orthorhombic AgAu in Pmmn, orthorhombic by DFT (r2SCAN) => real part ε_1 of the complex permittivity for 633 nm light -15, imaginary part of the dielectric function at 633 nm 3.9
tetragonal YGa2Sn in P4/mmm, tetragonal by DFT (r2SCAN) => real part ε_1 of the complex permittivity for 633 nm light -15, imaginary part of the dielectric function at 633 nm 28